compound  system  functional  remark  smallest-magnitude principal value of the ³¹P hyperfine tensor [MHz]  median-magnitude eigenvalue of A(³¹P) [MHz]  largest-magnitude eigenvalue of A(³¹P) [MHz]
zinc-blende GaP  phosphorus–gallium divacancy (v_P–v_Ga), charge +2, spin 1, about Cs symmetry, nucleus: P with 3 Ga at 2.35 to 2.36 Å, with the most spin  HSE06 hybrid DFT  the isotropic part lacks core polarization  140  142  419